* gaseous InI⁺, doublet, cation of: indium monoiodide: ωB97X-D3(BJ) (remark: the ion may have a lower form) Hirshfeld charge on the In atom 0.83 e, Hirshfeld charge on the I atom 0.17 e, Hirshfeld spin population on the In atom 0.54, Hirshfeld spin population on the I atom 0.46
* interstitial chlorine in amorphous indium gallium oxide (In:Ga = 1:2), site with chloride when q = -1, Cl–Ga and Cl–In bond lengths 2.47 and 2.50 Å respectively, n-type limit with EF at the CBM, vs. 1/2 Cl2: DD-PBE0 (remark: a learned potential made the glass; not checked against measurements; one site in one model) formation energy (charge -1) -0.85 eV
* reaction SiCl2OH* → SiCl2* + OH* on Mo/Si-terminated tetragonal MoSi2(110): rev-vdW-DF2 (remark: this method missed its lab check) activation barrier from the adsorbed reactant 0.66 eV
* (0001) surface of β-Si3N4 with 6.0 OH and 6.0 NH groups per square nanometre, reaction O-H* + RuO4 → O-RuO3(OH)*, A = 1.50 nm² per cell: HSE06-D3(BJ)//r2SCAN+rVV10 (remark: r2SCAN+rVV10 missed its lab check on barriers; its electronic state is in doubt; the slab has a lower form) activation barrier (from the adsorbed state) 1.55 eV, transition-state energy (relative to the separated reactants) 1.06 eV